Simulation summary

* In-Ga-Zn oxide (amorphous, 1:1:2 metal atomic ratio), O atom (bonded to 2 In and 1 Ga; to 2 In, 1 Ga and 1 Zn without the defect; 2.78 Å from the defect) at an O vacancy holding one H (charge +1; as H on metal; the missing O was bonded to 1 In, 1 Ga and 2 Zn; nearest metals Zn at 2.0 Å, Zn at 2.0 Å, In at 2.2 Å, Ga at 2.5 Å and Zn at 3.4 Å): DFT-r2SCAN (remark: such values missed their lab check; a learned potential made the glass) nuclear quadrupole coupling constant C_Q of ¹⁷O 3.56 MHz, EFG asymmetry parameter η 0.35
* a-InGaZnO<sub>4</sub> at a low density of 4.75 g/cm³, H atom (of a hydroxyl; nearest O at 0.982 and 1.80 Å; its O has Ga at 1.96 Å (which has 4 O), In at 2.20 Å (6 O), In at 2.49 Å (6 O)) at interstitial H (charge +1; as a hydroxyl; nearest metals Zn at 2.4 Å, Ga at 2.5 Å, Ga at 2.6 Å, In at 2.8 Å and In at 3.0 Å): HSE06 on r2SCAN geometries (remark: such values missed their lab check, which had only other elements; a learned potential made the glass; includes a lasting rearrangement of the glass) C_Q (e²qQ/h) of ²H 0.237 MHz, EFG asymmetry parameter η 0.07
* gas-phase silylation reaction MoO<sub>2</sub>Br<sub>2</sub> + SiH<sub>4</sub> → MoO<sub>2</sub>(SiH<sub>3</sub>)Br + HBr: ωB97M-V//ωB97X-D3(BJ) (remark: not checked against measurements; a species has a lower, rearranged form) Δ<sub>r</sub>H(298 K) 110.5 kJ mol⁻¹, Gibbs free energy of the products relative to the reactants at 100 °C and 1 bar 103.2 kJ mol⁻¹, Gibbs free energy of the products relative to the reactants at 200 °C and 1 bar 101.1 kJ mol⁻¹, Gibbs free energy of the products relative to the reactants at 300 °C and 1 bar 99.0 kJ mol⁻¹, Gibbs free energy of the products relative to the reactants at 400 °C and 1 bar 96.7 kJ mol⁻¹
* interstitial O in amorphous In-Ga-Zn oxide (In:Ga:Zn = 2:1:3): HSE06 (relaxed in HSE06) (remark: a learned potential made the glass; not checked against measurements, and a related check on crystals missed) site-to-site variation (standard deviation) of the 0/-2 defect level 0.29 eV, site-to-site variation (standard deviation) of the 0/-1 defect level 0.40 eV, site-to-site variation (standard deviation) of the -1/-2 defect level 0.25 eV, width (standard deviation) of the distribution over sites of VBM-referenced (0/-2) transition levels 0.25 eV, width (standard deviation) of the distribution over sites of VBM-referenced (0/-1) transition levels 0.36 eV, width (standard deviation) of the distribution over sites of VBM-referenced (-1/-2) transition levels 0.22 eV
* gas-phase dissociation LaEtCl2 → LaEtCl + Cl: ωB97M-V//ωB97X-D3(BJ) (remark: not checked against measurements) D_0 5.47 eV
* NbPd2 (Immm), r2SCAN structure, axes a < b < c: r2SCAN+SOC ballistic conductance per unit area across the (111) plane 1.01 ×10¹⁵ S/m²
* F substituting for S in free-standing monolayer 2H-WS<sub>2</sub>: DFT-HSE06 (remark: such values missed their lab check) E(0/+) - E<sub>VBM</sub> 1.13 eV, E<sub>CBM</sub> - E(0/+) 1.23 eV, ε(+1/0) vs. vacuum -4.98 eV, E(−/0) - E<sub>VBM</sub> 2.27 eV, E<sub>CBM</sub> - E(−/0) 0.10 eV, ε(0/-1) vs. vacuum -3.85 eV
* disordered RuO<sub>2</sub>/Ru(0001) with 3.8 OH nm⁻², a stand-in for ruthenium's native oxide, inhibitor layer of aniline (bound by aniline + OH* → C6H6N* + H2O), 1.57 nm² surface unit cell: r2SCAN+rVV10 (remark: this method missed its lab check on layers' densities and losses; one patch of a glass that a learned potential made; sensitive to the site) saturation density of molecules, until sites are exhausted or further molecules bind over 0.6 eV more weakly than the first 3.8 molecules per nm²
* Au(PF<sub>3</sub>)Cl(cr), molecular crystal, space group Pnma, Z = 4: rev-vdW-DF2 (remark: this method missed its lab check on differences between like compounds; this functional's sublimation energies depend on the pseudopotentials) ΔE<sub>sub</sub> (static, no vibrations) 78.5 kJ mol⁻¹, enthalpy of sublimation at 298 K 73.7 kJ mol⁻¹, negative of the intermolecular contribution to the lattice energy (−U<sub>inter</sub>) 85.2 kJ mol⁻¹, single-molecule energy change on optimisation in vacuo from the solid-state geometry -6.8 kJ mol⁻¹
* polar orthorhombic (Pca21) HfO2 with Yb on 6.25% of the cation sites and compensating vacancies on 1.56% of the O sites, stress-free, one quasi-random Hf30Yb2O63 cell, single domain, axis 1 the long one and 3 along the polarization as counted from fluorite: DFT (LDA) (remark: not checked against measurements) C44 90 GPa, C55 91 GPa, C66 129 GPa
* Nb,N-codoped polar orthorhombic ZrO<sub>2</sub> (Pca2₁) with Nb on 12.5% of cation sites and N on 6.25% of anion sites, stress-free, one SQS (Zr<sub>28</sub>Nb<sub>4</sub>O<sub>60</sub>N<sub>4</sub>), homogeneous switching, polar layers become spacers and spacers become polar: HSE06 on r2SCAN+rVV10 geometries (remark: not checked against measurements) energy barrier for polarization reversal 56.9 meV per formula unit
* an isolated pair of neutral He and Ge atoms, lowest electronic state found, head-on collision, by centre-of-mass energy: scalar-relativistic PBE0 (remark: not checked against measurements) r<sub>min</sub>(E = 1 eV) 1.607 Å, r<sub>min</sub>(E = 3 eV) 1.329 Å, r<sub>min</sub>(E = 10 eV) 1.051 Å, r<sub>min</sub>(E = 30 eV) 0.820 Å, r<sub>min</sub>(E = 100 eV) 0.579 Å, r<sub>min</sub>(E = 300 eV) 0.3809 Å
* dissociative (e,2e) ionization of gas-phase P(NH<sub>2</sub>) to P⁺ and neutral NH<sub>2</sub>: ωB97M-V//ωB97X-D3(BJ) (remark: not checked against measurements; a ground state's spin is unsure) thermochemical reaction threshold ΔE(0 K) 13.47 eV
* clean tungsten (110) surface, reaction HfI4 → HfI3* + I* at a full inhibitor layer of butanethiol (bound by BuSH → C4H9* + S* + ½ H2; 2.7 per nm²), less one molecule per cell,, 1.48 nm² surface unit cell: rev-vdW-DF2//r2SCAN+rVV10 (remark: not checked against measurements; the inhibitors move aside, over an unknown barrier) adsorbed-product state energy with respect to the isolated reactants -3.30 eV
* Ru atom inserted into amorphous Si<sub>3</sub>N<sub>4</sub>, defect charge +4, E<sub>F</sub> at mid-gap, mean over cells (lowest-energy site in each): DFT-r2SCAN (remark: not checked against measurements; a learned potential made the glass; charge or spin leaves the guest in some cells; the guest binds to a flaw of the glass in some cells) E<sub>sol</sub> vs. bulk Ru 8.56 eV, insertion energy relative to an isolated Ru atom 2.29 eV
* amorphous In-Ga-Zn oxide (In:Ga:Zn = 1:3:6), Ga atom (bonded to 6 O at 1.91 to 2.10 Å), defect-free, quenched sample 3: DFT-r2SCAN (remark: such values missed their lab check; a learned potential made the glass) gallium-71 quadrupolar coupling C_Q 6.7 MHz, EFG asymmetry parameter η 0.75